At the MS2 level, D019 Ir<sub>3</sub>W in P6<sub>3</sub>/mmc (+1.6% biaxial strain in the (11-20) plane) shows a computed band gap of 0.00 eV. According to DFT-HSE06, the cesium lithium chromium hydride Cs<sub>2</sub>LiCrH<sub>6</sub> in P-3m1 (on the lattice of Rb2LiCrH6) has a largest spin moment on one atom of 2.984 μB.